DFT results

Task: estimate the HSE06 (partly with r2SCAN force constants) + T-matrix and Boltzmann transport result for Hf on Zn's site in wurtzite ZnO (P63mc) (charge +2, no free-carrier scattering, averaged over directions) (remark: the same calculation in r2SCAN missed its lab check on dopants that give free carriers; the defect's scattering is probably a little low; the change in the bonds probably reaches beyond the atoms calculated).
Answer: critical defect concentration for a 10% drop in κL at room temperature 6.1e+18 cm^-3 and critical defect concentration for a 50% drop in κL at room temperature 1.1e+20 cm^-3